Q: What does r²SCAN+rVV10 give for the short-circuited TiN(111)/Pca2_1-Hf0.5Zr0.5O2(001)/TiN(111) heterostructure with each electrode terminated by its Ti plane (8 cation layers thick, ordered alloy, rock-salt TiN strained to match the film, abrupt interfaces, single domain, polarization referenced to cubic fluorite, 1/2 extra O per outermost cation at the top interface, polarization pointing away from that interface) (remark: the same calculation in HSE06 missed its lab check; the film became distorted at an interface)?
A: The conduction-band offset from the electrode Fermi level (P away from the interface) is 0.75 eV and the conduction-band offset from the electrode Fermi level (P toward the interface) is 0.38 eV.

Task: estimate the r²SCAN+rVV10//rev-vdW-DF2 result for the reaction Ru(chd)(CO)3* → Ru(cyclo[CH2CHCHCHCHCH])(CO)3* + H* on Ru(10-15) precovered with 5.9 O per nm² (1.69 nm² cell, chd: 1,3-cyclohexadiene) (remark: the same calculation in rev-vdW-DF2 missed its lab check on clean surfaces' barriers; the layer rearranges into a higher form than its reference, and a lower one may exist; the search may have missed a lower arrangement of the layer).
Answer: transition-state energy referenced to the vapour-phase reactant -1.69 eV